Calculated properties

Within PBEsol+DMFT, the (0001) facet of iron zirconium germanide Fe6ZrGe4 (R-3m) (13.1 Å thick layer) (remark: not the ground state) is found to have a maximum long-time d-shell magnetic moment in the paramagnetic phase of 1.996 μ_B, an instantaneous d-shell moment (maximum over sites) of 2.460 μ_B and a quasiparticle mass enhancement factor m*/mb of 4.150.
Co substituting for Cu in Ag2CuSnSe4 (I-4) (1 in 4) was studied in PBEsol+DMFT, where its maximum long-time d-shell magnetic moment in the paramagnetic phase equals 2.144 μ_B and its instantaneous d-shell moment (maximum over sites) equals 2.269 μ_B.